At the r2SCAN level, HgIn [R-3m] shows a ρλ along the worst axis of 8.98 ×10⁻¹⁶ Ω m².